[r2SCAN, harmonic] L10 AuCu (P4/mmm): lowest Γ-point optical phonon frequency (r2SCAN, negative if imaginary) = 149 cm-1, maximum Γ-point phonon frequency ω_max (r²SCAN, no non-analytic term correction) = 193 cm-1, minimum r2SCAN phonon frequency at cell-doubling zone-boundary points (negative if imaginary) = -18 cm-1, largest imaginary phonon frequency (r2SCAN, given as negative, 0 if none) = -18 cm-1, ω_max (r2SCAN) = 202 cm-1
[r2SCAN, harmonic] AlTa₃C₂ MAX phase: lowest Γ-point optical phonon frequency (r2SCAN, negative if imaginary) = 50 cm-1, maximum Γ-point phonon frequency ω_max (r²SCAN, no non-analytic term correction) = 698 cm-1, minimum r2SCAN phonon frequency at cell-doubling zone-boundary points (negative if imaginary) = 32 cm-1, largest imaginary phonon frequency (r2SCAN, given as negative, 0 if none) = 0 cm-1, ω_max (r2SCAN) = 703 cm-1, phonon DOS centroid (r2SCAN) = 339 cm-1
[r2SCAN, harmonic] Li2AcPd3 (P6/mmm): lowest Γ-point optical phonon frequency (r2SCAN, negative if imaginary) = 28 cm-1, maximum Γ-point phonon frequency ω_max (r²SCAN, no non-analytic term correction) = 446 cm-1, minimum r2SCAN phonon frequency at cell-doubling zone-boundary points (negative if imaginary) = 16 cm-1, largest imaginary phonon frequency (r2SCAN, given as negative, 0 if none) = 0 cm-1, ω_max (r2SCAN) = 454 cm-1, phonon DOS centroid (r2SCAN) = 191 cm-1
[r2SCAN, harmonic] tetragonal Cd₈Pd₄Li (I4/mmm), element: Li: lowest Γ-point optical phonon frequency (r2SCAN, negative if imaginary) = -83 cm-1, maximum Γ-point phonon frequency ω_max (r²SCAN, no non-analytic term correction) = 225 cm-1, minimum r2SCAN phonon frequency at cell-doubling zone-boundary points (negative if imaginary) = -82 cm-1, largest imaginary phonon frequency (r2SCAN, given as negative, 0 if none) = -83 cm-1, ω_max (r2SCAN) = 225 cm-1
[r2SCAN, harmonic] monoclinic HfY₄N₅ (C2/m): lowest Γ-point optical phonon frequency (r2SCAN, negative if imaginary) = 106 cm-1, maximum Γ-point phonon frequency ω_max (r²SCAN, no non-analytic term correction) = 546 cm-1, minimum r2SCAN phonon frequency at cell-doubling zone-boundary points (negative if imaginary) = 75 cm-1, largest imaginary phonon frequency (r2SCAN, given as negative, 0 if none) = 0 cm-1, ω_max (r2SCAN) = 576 cm-1, phonon DOS centroid (r2SCAN) = 310 cm-1
[r2SCAN, harmonic] hexagonal Ni₃MnGe₂ (P6₃/mmc): lowest Γ-point optical phonon frequency (r2SCAN, negative if imaginary) = 64 cm-1, maximum Γ-point phonon frequency ω_max (r²SCAN, no non-analytic term correction) = 275 cm-1, minimum r2SCAN phonon frequency at cell-doubling zone-boundary points (negative if imaginary) = 36 cm-1, largest imaginary phonon frequency (r2SCAN, given as negative, 0 if none) = 0 cm-1, ω_max (r2SCAN) = 292 cm-1, phonon DOS centroid (r2SCAN) = 172 cm-1